Simulation summary

Within PBEsol (partly with r2SCAN force constants) + T-matrix and Boltzmann transport, Sb on As's site in zinc-blende AlAs [F-43m] (neutral) (remark: the same calculation in r2SCAN missed its lab check) is found to have a concentration of defects at which the phonon thermal conductivity at room temperature falls by 10% of 1.1e+19 cm^-3 and a concentration of defects at which the phonon thermal conductivity at room temperature falls by 50% of 1.8e+20 cm^-3.